We ran PBEsol on r2SCAN geometries on the γ-line for a rigid shift of 1/2[111̄] on the (112) plane of Nb (space group No. 229) (remark: not checked against measurements) and found that its unstable stacking fault energy γ_usf with relaxation only normal to the slip plane is 833 mJ/m².

When N on O's site next to a vacancy of Mg in MgO (space group Fm-3m) (in its lowest form at each charge) is calculated with DFT-r2SCAN (remark: not checked against measurements), the relaxation volume for q = -2, E_F at the VBM is 6.9 Å^3 and the relaxation volume ΔV_rel of the -2 charge state, Fermi energy at the conduction band edge is -12.7 Å^3.

We ran scalar-relativistic r2SCAN on a pair of neutral He and Cu atoms in vacuum (lowest-energy state found, with respect to the isolated atoms) (remark: not checked against measurements) and found that its two-body interaction energy at 0.05 Å separation is 11415.7 eV, its two-body interaction energy at 0.07 Å separation is 7174.3 eV, its two-body interaction energy at 0.1 Å separation is 4216.2 eV, its two-body interaction energy at 0.125 Å separation is 2954.8 eV, its two-body interaction energy at 0.15 Å separation is 2168.7 eV and its two-body interaction energy at 0.2 Å separation is 1258.8 eV.

We ran transition-state theory on ωB97M-V//r2SCAN+rVV10 on the reaction O-[C3H9Si]* + HfI4 → O-HfI3* + [C3H9Si]I at a full inhibitor layer of (dimethylamino)trimethylsilane (bound by SiMe3(NMe2) + H* → SiC3H9* + C2H7N; 2.5 per nm²) on a-HfO₂ (6.7 OH/nm²) (at a gas pressure of 10 Pa, in a 1.19 nm² simulation cell) (remark: not checked against measurements; from a constrained structure, not a true saddle; one patch of a glass that a learned potential made; with estimated vibrations) and found that its log10 of the site-normalized net reaction rate in s⁻¹ at 150 °C, with competing channels neglected is 1.8, its log10 of the site-normalized net reaction rate in s⁻¹ at 250 °C, with competing channels neglected is 3.1 and its log10 of the site-normalized net reaction rate in s⁻¹ at 350 °C, with competing channels neglected is 2.3.

When the second intermediate in the cleavage of the Si–O bond of the SiO₂ cluster model SiF₃-OSi(OSiH₃)₃ by OH⁻ in aqueous solution (3 further explicit waters, etchant at 1 mol/L, associative path; at this point: adduct) is calculated with B3LYP-D4/C-PCM, the Si–O(leaving group) distance is 1.729 Å.

We ran DD-PBE0 on HSE06 geometries on a vacancy of O next to a vacancy of Si in Si2N2O (space group Cmc21) (charge 0, spin 1, about C1 symmetry, nucleus: Si with 1 O at 1.62 Å and 3 N at 1.70 to 1.74 Å, 3.4 Å from the atom with the most spin) (remark: the ground state is unsure; the isotropic part lacks core polarization) and found that its isotropic hyperfine constant a(²⁹Si) is 17.5 MHz and its b(²⁹Si) (A∥ = a + 2b) is -0.91 MHz.

We ran r2SCAN-D4//ωB97X-D3(BJ) on gaseous RhF4 (name: rhodium tetrafluoride) (remark: not checked against measurements) and found that its IP_vert is 12.28 eV, its EA_vert is 4.00 eV, its adiabatic EA is 4.37 eV and its vertical detachment energy (VDE) of the anion is 4.56 eV.

When an O atom (neighbours Ga at 1.90 Å (which has 3 O), Ga at 1.93 Å (5 O), In at 2.32 Å (3 O), In at 2.33 Å (5 O); 2.24 Å from the defect) at an O vacancy holding one H (charge -1; as H on metal; the missing O was bonded to 2 In and 1 Ga; nearest metals Ga at 1.8 Å, In at 2.2 Å, In at 2.2 Å, Ga at 3.4 Å and In at 3.5 Å) in amorphous phase of In-Ga-Zn-O with 2:3:1 cation stoichiometry is calculated with LAK ΔSCF on r2SCAN geometries (remark: not checked against measurements; a learned potential made the glass; it may ionize in a larger cell; metals trap two of the electrons, and in HSE06 such forms are almost never as stable as charge +1; includes a lasting rearrangement of the glass; without the cell's charged background, about 0.2 eV higher per unit of positive charge), the XPS chemical shift ΔE_b of the O 1s level relative to its mean in the defect-free film is 0.46 eV.

We ran DFT-r2SCAN on the magnesium-sulfur pair (Mg_{Si}–S_{O}) in quartz (SiO₂) (space group No. 154) (in the q = -2 charge state) (remark: such values missed their lab check) and found that its initial-state E_B(defective) − E_B(pristine) for O 1s, averaged over 2 atoms 2.4 Å from the defect center is -3.88 eV, its O 1s XPS binding energy shift from the pristine host (initial-state approximation, one atom 2.6 Å away from the defect center) is -3.79 eV, its Si 2p XPS binding energy shift from the pristine host (initial-state approximation, one atom 2.6 Å away from the defect center) is -2.16 eV, its Si 2p XPS binding energy shift from the pristine host (initial-state approximation, one atom 3.1 Å away from the defect center) is -2.46 eV, its O 1s XPS binding energy shift from the pristine host (initial-state approximation, one atom 3.2 Å away from the defect center) is -1.78 eV and its O 1s XPS binding energy shift from the pristine host (initial-state approximation, one atom 3.3 Å away from the defect center) is -1.75 eV.

When SiClF₃ adsorbed on the (131) surface of C54-phase TiSi₂ with mixed Si/Ti termination (lattice parameters a < b < c) is calculated with rev-vdW-DF2 (remark: this method missed its lab check on binding energies), the harmonic Gibbs free energy of adsorption at 10 Pa and 200 °C is 0.60 eV, the harmonic Gibbs free energy of adsorption at 10 Pa and 300 °C is 0.84 eV and the harmonic Gibbs free energy of adsorption at 10 Pa and 400 °C is 1.07 eV.

When the reaction Hf(MeCp)2Me2 → Hf(MeCp)Me2* + MeCp* (Hf(MeCp)2Me2 = dimethylbis(methylcyclopentadienyl)hafnium) on clean W(110) surface (supercell area of 1.13 nm²) is calculated with rev-vdW-DF2//r2SCAN+rVV10 (remark: not checked against measurements; other bonds change too), the adsorbed-product state energy with respect to the isolated reactants is -1.97 eV.

When W substituting for Ga, with H added, near the a-Al₂O₃/a-InGa₃Zn₂O₈ interface (within non-crystalline InGa₃Zn₂O₈, 0.6 Å from interface no. 1) is calculated with TASK (remark: one site in one model; a metastable level in HSE06; the passivant doesn't stay bonded at the defect; the same calculation in HSE06 missed its lab check), the Fermi level above the amorphous InGa₃Zn₂O₈ VBM at which charge states +3 and +2 have equal formation energy is 1.42 eV.